Simulation summary

## amorphous HfO2 with 6.7×10¹⁴ OH/cm², reaction WCl5 → WCl4* + Cl*, 1.19 nm² cell
r2SCAN+rVV10 results
remark: one patch of a glass that a learned potential made; other bonds change too
Bader charge of the reacting Hf atom at the transition state: 2.74 e
Bader charge of the reacting O atom at the transition state: -1.04 e
Bader charge of the reacting W atom at the transition state: 2.42 e
Bader charge of the reacting Cl atom at the transition state: -0.69 e